Calculated properties

orthorhombic TaWN2 (No. 26)
functional: PBEsol
average volume per atom: 12.1 Å³ per atom

orthorhombic bromine(I) chloride (BrCl) (No. 63), biaxial ε∥ = +0.5%, (100) plane
functional: PBEsol+D4
remark: doubtful: it relaxed to a cell whose proportions differ from the given one's by over 8%
lowest q = 0 optical phonon frequency ν_opt (minus sign if imaginary): 45.25 cm⁻¹

Ba2HfZrSi2O10 (P-1)
functional: PBEsol
remark: doubtful
directionally averaged hole effective mass (harmonic mean): 1.502 mₑ

tetragonal Be2CdHgTe4 (No. 82)
functional: PBEsol+SOC
lowest q = 0 optical phonon frequency ν_opt (minus sign if imaginary): 39.96 cm⁻¹

ZnC4H4SeS3 (P1)
functional: r2SCAN
highest zone-center phonon frequency of the computed cell: 3083 cm⁻¹
excess enthalpy over a mechanical mixture of C2 ZnC4H4S4 and C2 ZnC4H4Se4: 1.291 meV/atom

triclinic NbTe2Br2 (No. 2)
functional: PET-OMat-S+D3(BJ) (machine-learned potential)
remark: without LO-TO splitting
highest-frequency Γ mode without LO–TO splitting: 256 cm⁻¹

SrCaO4 (C2)
functional: r2SCAN
shortest bond length from Sr to its first coordination sphere: 2.510 Å
longest Sr bond length in the first coordination shell: 2.554 Å

rhombohedral Ca3La2 (No. 166), at 8 GPa
functional: PET-OMat-S (machine-learned potential)
remark: without LO-TO splitting
highest-frequency Γ mode without LO–TO splitting: 215 cm⁻¹